Formula; Symmetry; System; Theory; Remark; Result
Ag2HgSiSe4; I-42m; -; r²SCAN + SOC; The undoped crystal's own electrons and holes change the coefficient by 10 μV/K or more up to 10¹⁹ per cm³ at 600 K and up to 10²⁰ at 900 K, and the second set's often at heavier doping and lower temperature too. Those values, of which some even have their sign reversed, hang on the gap, and on giving electrons and holes the same relaxation time. r2SCAN usually makes a gap too narrow. HSE06 gives these bands a gap of 0.94 eV; "intrinsic σ/τ along the a axis at 300 K 0.0038 ×10¹⁸ per Ω m s; intrinsic σ/τ along the a axis at 600 K 0.25 ×10¹⁸ per Ω m s; intrinsic σ/τ along the a axis at 900 K 1.2 ×10¹⁸ per Ω m s; intrinsic σ/τ along c at 300 K 0.0022 ×10¹⁸ per Ω m s; intrinsic σ/τ along c at 600 K 0.15 ×10¹⁸ per Ω m s; intrinsic σ/τ along c at 900 K 0.70 ×10¹⁸ per Ω m s"
KZnAs; P63/mmc; free holes; r²SCAN + SOC; The undoped crystal's own electrons and holes change the coefficient by 10 μV/K or more up to 10¹⁸ per cm³ at 900 K, and the second set's often at heavier doping and lower temperature too. Those values hang on the gap, and on giving electrons and holes the same relaxation time. r2SCAN usually makes a gap too narrow. HSE06 gives these bands a gap of 1.15 eV; "thermopower at 600 K for a doping level of 1e+18 cm⁻³ 529 μV/K; thermopower at 600 K for a doping level of 1e+19 cm⁻³ 338 μV/K; thermopower at 600 K for a doping level of 1e+20 cm⁻³ 185 μV/K; thermopower at 600 K for a doping level of 1e+21 cm⁻³ 76 μV/K"
Ba2CuO2Cl; R-3m; -; DFT-r2SCAN; -; "phonon frequency ω of the mode with the highest Raman intensity 255 cm^-1; strongest Raman peak area as % of total spectral area 87; scattering efficiency per unit path length and solid angle of the strongest Raman peak 240 ×10⁻⁹ per cm per sr; total Raman scattering efficiency S 270 ×10⁻⁹ per cm per sr; average electronic dielectric constant 3.50"
CdGaAsS; R3m; -; DFT-r2SCAN; -; "highest phonon frequency ω_max 355 cm^-1; highest Γ-point LO phonon wavenumber 355 cm^-1; average phonon wavenumber 178 cm^-1; first-moment Debye temperature 341 K; widest gap in the phonon density of states 15 cm^-1; E_ZPE 33.1 meV per atom"